Simulation summary

* cubic Laves phase Co2Y(111) slab (space group Fd-3m), outermost layer half a layer of Co, subsurface Y: r2SCAN moment within spheres of topmost atoms (Co) 1.91 μB, moment within spheres of topmost atoms (Y) 0.28 μB
* CaSiN2 (space group Pbca), N-on-Si antisite, multiplicity 8, Wyckoff letter c, fractional position 0.23, 0.52, 0.81: HSE06 (remark: further charges may be stable) transition level above valence band (+1/-1) 1.88 eV, transition level below conduction band (+1/-1) 2.87 eV, transition level above valence band (-1/-2) 2.48 eV, transition level below conduction band (-1/-2) 2.26 eV, transition level above valence band (-2/-3) 2.91 eV, transition level below conduction band (-2/-3) 1.84 eV
* Al2SbAs (space group I-42d), Al-site Ni: r2SCAN+rVV10 with HSE06 band edges transition level above valence band (+1/0) 0.05 eV, transition level below conduction band (+1/0) 1.78 eV, transition level above valence band (0/-1) 0.64 eV, transition level below conduction band (0/-1) 1.19 eV, transition level above valence band (-1/-2) 1.67 eV, transition level below conduction band (-1/-2) 0.16 eV
* wurtzite CdTe, Cd-site Tb, at the chemical potential limit most favorable to the defect: r2SCAN+rVV10 with HSE06 band edges formation energy with Fermi level at valence band top (charge +1) 0.05 eV, formation energy with Fermi level at valence band top (charge 0) 1.65 eV, formation energy with Fermi level at valence band top (charge -1) 3.86 eV